| crystal | space group | case | method | remark | result |
|---|---|---|---|---|---|
| cubic BAs | F-43m, No. 216 | phosphorus interstitial (P_i), most stable configuration on the diffusion path | DFT-HSE06 | a rival form or path lies close; not checked against measurements | algebraically smallest eigenvalue of P_ij, the elastic dipole tensor, in the +1 charge state with E_F at the valence-band edge (positive if the crystal expands) 16.8 eV; second-largest principal value of the elastic dipole tensor P_ij at q = +1 with the Fermi level at the valence band edge (positive sign for expansion) 17.9 eV; maximum eigenvalue of the elastic dipole tensor P_ij for q = +1 and E_F = E_VBM (positive = expansive) 37.4 eV |
| diamond (C) | - | substitutional indium (In_C), spin magnetic moments of 1 and 0 μB in charge states 0 and -1, respectively | DD-r²SCAN | such values missed their lab check | vertical transition energy for radiative electron capture, initial charge state 0 3.60 eV; vertical absorption energy for exciting an electron from the defect at charge -1 to the conduction band 3.98 eV; E_em^vert (h⁺ capture, initial q = -1) 1.61 eV; vertical absorption energy for exciting a valence band electron to the defect at charge 0 1.98 eV |
| the reaction Hf(CH3)* → Hf* + CH3* on Si-terminated HfSi(210) (axes b < c < a) | - | - | RPBE//rev-vdW-DF2 | this method puts whole depositions too far uphill | reaction energy for separately adsorbed reactants and products 1.20 eV |
| α-Al2O3 | R-3c, No. 167 | yttrium-oxygen pair (Y_Al–O_i), charge -1, spin 1/2, about C1 symmetry, nucleus: Al with 6 O at 1.84 to 2.02 Å, 1.84 Å from the atom with the most spin | PBEsol on HSE06 geometries | this charge is never the stable one | quadrupole coupling constant C_Q(²⁷Al) -5.06 MHz; spin density integrated over the atom's Voronoi cell -0.004 electrons |